Calculated properties

| compound | space group | system | functional | result |
|---|---|---|---|---|
| RuNi | R-3m | -1.6% biaxial strain in the (0001) plane | PET-OMat-S (machine-learned potential) | strain energy Es 11.02 meV per atom; mean in-plane stress σ∥ (positive = tensile) -9.190 GPa |
| hexagonal W2MoN3 | P-6m2 | - | PET-MAD-S 1.6 (machine-learned potential) | formation energy per atom -0.28 eV atom⁻¹ |
| purple plague (AuAl2) | Fm-3m | +1% uniaxial strain along [111], other dimensions held | PET-OMAD-S (machine-learned potential) | strain energy Es 0.880 meV per atom; σ (uniaxial, tension positive) 1.572 GPa |
| MgPtAs2 | R3m | - | PET-OMat-S (machine-learned potential) | lowest optical phonon frequency at Γ (imaginary shown as negative) 25.98 1/cm |